With a symmetry test for polarity (on r²SCAN's structure), we obtain for GaZn2AgSe4 (No. 121) a theoretical polarization switching field of 0 MV/cm.

Calculations on NaMgScMoO6 (P21) with a switching path (energies and Berry phases in r²SCAN) yield a theoretical polarization switching field of 51.0 MV/cm.

With a switching path (energies and Berry phases in r²SCAN), we obtain for MgZn4Se5 (P3m1) a theoretical polarization switching field of 62.3 MV/cm.

With a switching path (energies and Berry phases in r²SCAN+rVV10), we obtain for GaLuO3 (No. 185) a theoretical polarization switching field of 11.1 MV/cm.

Calculations on zinc-blende ZnO with a symmetry test for polarity (on r²SCAN+rVV10's structure) yield a theoretical polarization switching field of 0 MV/cm.